B1 MgSe by r²SCAN => shear modulus 47 GPa, tensile modulus 113 GPa
Ba<sub>2</sub>CdO<sub>3</sub> (space group Immm, #71) by r2SCAN+rVV10 => D<sub>calc</sub> 6.48 g/cc, energy relative to competing phases 70 meV/atom, cohesive energy 4.66 eV/atom
beta-Li<sub>5</sub>AlO<sub>4</sub> by G0W0@r2SCAN => calculated direct–fundamental quasiparticle gap difference (G₀W₀, electron–hole interaction neglected) 0.06 eV
Cu<sub>3</sub>Si<sub>4</sub>O<sub>10</sub>(OH)<sub>2</sub> (space group P-1, #2) by r2SCAN+U+rVV10 (remark: the magnetic order is undecided) => net spin moment 0.05 μ_B/atom
(111) Pt<sub>2</sub>CuZn surface (space group P4/mmm, #123), sites: 2 by the study of adsorption in the RPA (on RPBE's orbitals and structures) => RPA energy of atop CO relative to its most stable non-atop site -0.03 eV
Hg3Ga2S6 (space group Fdd2), no spin by r²SCAN => volume 23.5 A^3/atom
(001) Ni<sub>7</sub>Pt<sub>2</sub>B<sub>8</sub> surface (space group C2/m, #12), slab: large by BEEF-vdW, on RPBE's structures => BEEF-vdW hydrogen adsorption energy E<sub>ads</sub> -0.20 eV, BEEF-vdW sulfur adsorption energy E<sub>ads</sub> -1.14 eV, BEEF-vdW adsorption energy of H relative to that of S 0.94 eV
Sc<sub>5</sub>Te<sub>4</sub>Se<sub>4</sub> (space group C2/m, #12) by r2SCAN+rVV10 => shear modulus 21 GPa, tensile modulus 54 GPa
(001) Nb<sub>7</sub>Co<sub>6</sub>Pt<sub>2</sub>Au<sub>4</sub>Hg<sub>2</sub>Sn<sub>7</sub> surface (space group Amm2, #38) by RPBE => energy of oxygen adsorption with the revised Perdew–Burke–Ernzerhof (RPBE) functional 2.28 eV, RPBE adsorption energy of OOH 4.21 eV, RPBE adsorption energy difference ΔE_O − ΔE_OOH -1.93 eV
BiBO<sub>3</sub> (space group P2<sub>1</sub>2<sub>1</sub>2<sub>1</sub>, #19) by HSE06 => calculated band-gap energy 4.89 eV
Ni3Al2Si3 (space group R-3m), (0001) surface, sites: 2 by RPA, on RPBE's structures => CO adsorption energy (RPA) -0.69 eV
(331) NbRuSb half-Heusler surface by r²SCAN (remark: may be polar) => E<sub>surf</sub> 2.12 J/m2
Sr<sub>16</sub>BeCr<sub>7</sub>W<sub>8</sub>O<sub>48</sub> (space group C2, #5) by r2SCAN+U => E<sub>form</sub> -2.79 eV/atom
RbLi11TaSb3S16 (space group P2_1, No. 4) by r2SCAN+rVV10 => E<sub>form</sub> -1.07 eV/atom
KHf<sub>2</sub>Au<sub>3</sub>Ga<sub>3</sub> (space group P-6m2, #187) by r²SCAN => D<sub>calc</sub> 10.40 g/cc, energy relative to competing phases 24 meV/atom, cohesive energy 4.09 eV/atom, density of states at the Fermi level 0.50 per eV per atom
(110) Ta<sub>2</sub>NiRhBe<sub>2</sub> surface (space group Cmcm, #63), without spin polarization by r²SCAN => E<sub>surf</sub> 2.50 J/m2